First-principles data

gaseous HfF4(NH3), name: amminetetrafluorohafnium by ωB97M-V//ωB97X-D3(BJ) (remark: the ion is at best metastable) -> Hf 5d share of the extra electron's orbital in the fragmented anion 50 %, Hf 6s share of the extra electron's orbital in the fragmented anion 41 %, share of the extra electron's orbital in the fragmented anion that lies outside the free atoms' occupied shells 5 %, root-mean-square radius of the extra electron's orbital in the fragmented anion 1.8 Å